Calculated properties

[r²SCAN+rVV10] hydrogenated amorphous silicon carbide (SiC:H) with 42% H (modelled as Si40C44H60), one H2 molecule, at one cell's bottleneck, in a ring of 9 Si and 9 C atoms, centred 1.65 Å from the nearest atom of the undisturbed glass, closest contact H to H 1.85 Å (remark: not checked against measurements; the glass is a bond-switching model): barrier to permeation (highest point of the easiest path through the glass, relative to the free gas) = 0.79 eV, barrier to diffusion (highest point of the easiest path through the glass, relative to the lowest site) = 0.93 eV, zero-point correction to the barrier to permeation = 0.13 eV
[rev-vdW-DF2 on r²SCAN+rVV10 geometries] ordinary-density a-SiO2 constructed with a bond-switching algorithm, one H2 molecule, at the limiting aperture of a single model cell, centered 2.37 Å from the closest atom of the undeformed glass, with a nearest contact of 2.23 Å from diffusant H to network O (remark: the same calculation in r2SCAN+rVV10 missed its lab check on average over such films; the glass is a bond-switching model; what the saddle joins is unconfirmed): barrier to permeation (highest point of the easiest path through the glass, relative to the free gas) = 0.19 eV, barrier to diffusion (highest point of the easiest path through the glass, relative to the lowest site) = 0.30 eV